First-principles data

| Compound | Symmetry | Case | Functional | Result | measured |
|---|---|---|---|---|---|
| O4SbTl3 | No. 173 | - | DD-r2SCANH with spin-orbit coupling | DD-r²SCANH direct–fundamental gap difference E_g,dir − E_g 0.27 eV | - |
| Ru5Sc4Ta(110) surface | No. 123 | - | r2SCAN | specific surface energy 2.27 J/m^2 | - |
| GeNb5 | No. 65 | - | r2SCAN | mean atomic volume 17.5 Å3/atom | - |
| Ce3GeTe2 | No. 12 | - | r2SCAN | density 6.42 g cm⁻³; energy above the convex hull of competing phases -22 meV atom⁻¹; crystal binding energy relative to isolated atoms 4.93 eV per atom; electronic density of states at the Fermi level N(E_F) 0.49 per eV per atom | - |
| LuO6TaTi(120) surface | No. 14 | - | r2SCAN | specific surface energy 1.34 J/m^2 | - |
| wolframite-type manganese(II) molybdate | - | - | r2SCAN+U, with HSE06's ε∞ | ε_s 16.8 | MnMoO4 (C2/m): static permittivity = 8.5 (ceramic, microwave frequency) |
| N33Ti32 | No. 215 | without spin polarization | r2SCAN | mean atomic volume 9.5 Å3/atom | - |
| CaPdZn | Pnma | - | BEEF-vdW | net spin moment 0.00 μB per atom | - |
| CuCo4GaO8 | F-43m | - | r2SCAN | density 6.36 g cm⁻³; energy above the convex hull of competing phases -6 meV atom⁻¹; crystal binding energy relative to isolated atoms 4.87 eV per atom | - |
| B2CeRu3(11-21) surface | No. 191 | - | r2SCAN | work function Φ 3.84 eV | - |
| Na2ZnSnO4 | P2/m | - | r2SCAN+rVV10 | mean atomic volume 11.3 Å3/atom | - |
| AlGeO5Y(121) surface | No. 55 | - | r2SCAN | specific surface energy 1.53 J/m^2 | - |
| O5Ti4 | No. 87 | - | r2SCAN | enthalpy of formation -2.95 eV per atom | - |
| LuN3Zr2 | No. 71 | - | r2SCAN | minimum directional plasma frequency 5.93 eV; maximum plasma frequency over all directions 7.15 eV; plasma energy along the a direction 7.11 eV; unscreened plasma frequency along b 7.15 eV; Drude plasma frequency for E ∥ c 5.93 eV; root-mean-square band velocity at E_F 9.24 10⁵ m/s | - |
| BRh6Ti2(111) surface | No. 225 | - | r2SCAN | adsorption energy of CO calculated with the r²SCAN functional -2.43 eV | - |
| Ca7Hf12O32Zn | No. 8 | - | r2SCAN | enthalpy of formation -3.53 eV per atom | - |
| Cu2SnS3 | Cc | (001) surface | r2SCAN | specific surface energy 0.33 J/m^2 | - |
| Pt4Cu3Ge | I4/mmm | (114) surface | r2SCAN | adsorption energy of H2O calculated with the r²SCAN functional -0.46 eV; adsorption energy of NH3 calculated with the r²SCAN functional -0.85 eV; H2O adsorption energy minus NH3 adsorption energy with the r2SCAN meta-GGA functional 0.39 eV | - |
| Pt2Y3Zn3(170) surface | No. 63 | - | r2SCAN | specific surface energy 1.18 J/m^2 | - |
| Co24Ir7LiSc16(100) surface | No. 12 | - | r2SCAN | specific surface energy 2.03 J/m^2 | - |
| BaMg2O3 | No. 36 | - | HSE06 with spin-orbit coupling where it matters, at 300 K | m*_DOS,e (HSE06) 0.38 m_0 | - |
| RbAgZrS3 | Cmc21 | - | r2SCAN | density 4.24 g cm⁻³; energy above the convex hull of competing phases 31 meV atom⁻¹; crystal binding energy relative to isolated atoms 4.38 eV per atom | - |
| AlPPd5 | No. 123 | - | r2SCAN | net spin moment 0.00 μB per atom | - |
| Ag17In9 | No. 8 | compare: mixture | PBEsol | band gap calculated with the PBEsol functional 0.00 eV | - |